Simulation summary

| compound | space group | system | measured | method | result |
|---|---|---|---|---|---|
| LaCoNiAs$_{2}$ (lanthanum cobalt nickel arsenide) | F222, #22 | - | - | GGA-PBEsol | lattice constant a 5.736 angstrom; b 5.741 angstrom; c 10.11 angstrom; ρ 8.103 g/cm3; mean nearest-neighbor separation 2.503 angstrom; mean nearest-neighbour (NN) distance of nickel for a coordination number of 4 2.333 angstrom |
| Sc$_{3}$N$_{2}$ (scandium nitride) | R$\bar{3}$m, #166 | - | - | r²SCAN | lattice constant a 3.208 angstrom; c 23.98 angstrom; ρ 3.796 g/cm3; mean nearest-neighbor separation 2.204 angstrom |
| In4Sn | C2/m | -0.75% biaxial strain in the (001) plane | - | r²SCAN | lattice constant a 5.548 angstrom; b 3.464 angstrom; c 13.65 angstrom; ρ 7.320 g/cm3; mean nearest-neighbor separation 3.259 angstrom; shortest center-to-vertex distance in the In coordination polyhedron 3.251 angstrom |
| In3Al2P5 | I-4m2 | - | - | HSE | lattice constant a 4.048 angstrom; c 28.66 angstrom; ρ 3.913 g/cm3; mean nearest-neighbor separation 2.465 angstrom |
| chalcopyrite AGSe | - | - | a = 5.985, c = 10.9 Å (chalcopyrite, 298 K), density = 5.84 g/cm³ (chalcopyrite, X-ray) | HSE | lattice constant a 6.028 angstrom; c 11.07 angstrom; ρ 5.543 g/cm3; mean nearest-neighbor separation 2.486 angstrom; shortest center-to-vertex distance in the Se coordination polyhedron 2.426 angstrom; maximum first-shell bond length around selenium 2.666 angstrom |
| LaAs$_{2}$P | Pm, #6 | - | - | r²SCAN | lattice constant a 4.236 angstrom; b 4.034 angstrom; c 5.923 angstrom; ρ 5.583 g/cm3; mean nearest-neighbor separation 2.528 angstrom; conventional unit cell angle β 110.0 deg |
| sellaite (magnesium fluoride) | - | rutile-type starting structure | a = 4.623, c = 3.052 Å (tetragonal, 298 K), density = 3.15 g/cm³ (sellaite, 298 K) | r²SCAN | lattice constant a 4.605 angstrom; c 3.035 angstrom; ρ 3.215 g/cm3; mean nearest-neighbor separation 1.972 angstrom; min. NN distance for Mg 1.972 angstrom |
| Rb$_{2}$HfIBr$_{5}$ | I4mm, #107 | - | - | r²SCAN | lattice constant a 7.674 angstrom; c 11.11 angstrom; ρ 4.447 g/cm3; mean nearest-neighbor separation 2.911 angstrom; shortest center-to-vertex distance in the I coordination polyhedron 2.872 angstrom; maximum first-shell bond length around iodine 2.872 angstrom |